Compound; Case; Theory; Remark; Quadrupole coupling C_Q of ²H [MHz]; Field-gradient asymmetry η
InGaZnO4 (amorphous, quench rate = 270 K/ps); "H atom (neighbours Ga at 1.67 Å (which has 4 O), In at 2.34 Å (5 O); nearest O at 2.46 and 2.48 Å) at interstitial H (charge -1; as H on metal; nearest metals Ga at 1.7 Å, In at 2.3 Å, Ga at 2.5 Å, Ga at 2.6 Å and Zn at 3.1 Å)"; r²SCAN; "such values missed their lab check, which had only other elements; a learned potential made the glass; usually not the lowest form at this charge"; 0.059; 0.20